Calculated properties

r2SCAN gives La2Zn2O5 (lanthanum zinc oxide) [Cc, no. 9] a bulk modulus of 119 GPa.
LDA gives Zr5O2N [C2/c, no. 15] a bulk modulus of 198 GPa.
r2SCAN predicts that intermetallic Sr3AgSn2 [Pnma, no. 62] has a bulk modulus of 30 GPa.
r2SCAN predicts that Ti2Ge [Pnma] has a bulk modulus of 130 GPa.
r2SCAN predicts that ordered In0.875Al0.125P [F-43m, no. 216] has a bulk modulus of 71 GPa.
r2SCAN predicts that alpha-cristobalite germanium(IV) oxide has a bulk modulus of 20 GPa. In experiments on GeO2 (tetragonal, P42/mnm), the bulk modulus is 259 GPa.
r²SCAN+rVV10 gives Ca3Sb2Te2S4 [R-3m] a bulk modulus of 41 GPa.
r2SCAN predicts that ThIr2Si2 (thorium iridium silicide) [P4/nmm, no. 129] has a bulk modulus of 204 GPa.
r2SCAN gives CsCl-type GaRu a bulk modulus of 227 GPa.
r2SCAN predicts that Rh2Cd2B (rhodium cadmium boride) [Cmcm, no. 63] has a bulk modulus of 154 GPa.
r²SCAN+U gives SnVO4 [P-1] a bulk modulus of 211 GPa.
r²SCAN+U gives Cu20O40As7P [P1, no. 1] a bulk modulus of 92 GPa.
r2SCAN gives Fe9Ir3B4 [Pm] a bulk modulus of 231 GPa.
r²SCAN+rVV10 predicts that PrIrBr (praseodymium iridium bromide) [P-3m1, no. 164] has a bulk modulus of 44 GPa.
r²SCAN+rVV10 predicts that BaIn2P2 (barium indium phosphide) [P63/mmc, no. 194] has a bulk modulus of 55 GPa.
r2SCAN gives Ruddlesden-Popper ZrSr2O4 [I4/mmm, no. 139] a bulk modulus of 129 GPa.